{"formula": "Si3GeO8", "sg": "Cc, no. 9", "xc": "HSE06 hybrid DFT", "remark": "doubtful: it includes the strain energy of another functional's geometry", "SiO2–GeO2 mixing energy (C2/c endmembers as reference) [meV atom⁻¹]": 4.814}